{"formula": "pristine platinum (111) surface", "case": "one impact of a neutral 14.3 eV Xe atom, polar angle of incidence 45°, impact parameters of 1.63 Å and 1.95 Å with respect to two first-layer Pt atoms, surface temperature 0 K", "xc": "r2SCAN molecular dynamics", "remark": "not checked against measurements; one trajectory, not a mean", "number of substrate bonds left broken": 0.00}